H2O2-induced Ge–Ge bond oxidation in a Ge(OH)F2-GeH3 cluster modeling elemental Ge under aqueous conditions, 1 M etchant, +3 explicit H2O, multi-step oxidation; r²SCAN-D4/SMD//B3LYP-D4 (remark: this method missed its lab check; in ωB97M-V/SMD it lies below a neighboring minimum, so is no barrier from that side); free energy of the hydrogen-transfer transition state TS2 with respect to the isolated reactants at 25 °C: 24.6 kJ/mol
a-HfO2 on a-InGaZn4O7, O atom (bonded to 1 Ga at 1.84 Å, 1 Zn at 1.99 Å and 1 In at 2.15 Å; 2.0 Å from the defect's centre; 1.9 Å into the amorphous InGaZn4O7 from the interface) at a Zn vacancy with added H (charge -1; 1.4 Å into the amorphous InGaZn4O7 from the interface) in a stack; PBEsol ΔSCF on HSE06 geometries (remark: atoms' shifts narrowly missed their lab check; one small model of the interface; includes a wider rearrangement of the stack; the passivant doesn't stay bonded at the defect); XPS binding-energy shift of O 1s from the same atom's defect-free value: 0.22 eV; initial-state contribution to the O 1s core-level shift relative to the same atom without the defect: 0.05 eV; core-hole screening contribution to the O 1s shift with respect to the same atom in the absence of the defect: 0.17 eV